First-principles data

- low-density amorphous InGaZnO4 (4.75 g/cm³), Zn atom (bonded to 4 O; 3.52 Å from the defect) at interstitial H (charge -1; as H on metal; nearest metals Ga at 1.6 Å, In at 2.2 Å, Zn at 3.5 Å, Zn at 3.8 Å and In at 4.0 Å): HSE06 on r2SCAN geometries (remark: such values missed their lab check; a learned potential made the glass; usually not the lowest form at this charge) ⁶⁷Zn quadrupole coupling constant (C_Q) 22.9 MHz